First-principles data

Q: What does PBE0-D3(BJ)/SMD//B3LYP-D4 give for Si–Ge scission by 2 HF(aq) in the Si(GeH3)(OH)2-GeH3 cluster representing SiGe (1 M pre-complexed etchant, +3 explicit H2O, associative route) (remark: this method missed its lab check; the change with temperature is unreliable; ωB97M-V's barriers for Ge and SiGe are far above those from measured etch rates)?
A: The log10 of the pseudo-first-order Eyring rate constant per bond in s⁻¹ at 80 °C and 1 mol/L preassociated etchant is 1.2.